PuPO4 in P21/c was studied in r2SCAN+U, where its maximum spin moment within an atomic sphere equals 4.51 μ_B and its energy change from the most favourable altermagnetic order to the most favourable competing order equals -1.1 meV per magnetic atom.
La$_{2}$CrTaN$_{5}$ in P2$_{1}$, no. 4 was studied in DFT-r2SCAN, where its per-atom electron population of the occupied Ta(5d) states equals 2.7, its occupied Ta 5d band center relative to the valence band maximum equals -4.04 eV, its per-atom electron population of the occupied N(2p) states equals 4.0 and its occupied N 2p band center relative to the valence band maximum equals -3.26 eV.